Simulation summary

amorphous indium gallium oxide with an atomic In:Ga ratio of 2:1, In atom (bonded to 6 O at 2.15 to 2.41 Å), no defects, quench #8 by r²SCAN with semicore states (remark: such values missed their lab check, which had only other elements; a learned potential made the glass) → ¹¹⁵In C_Q -156 MHz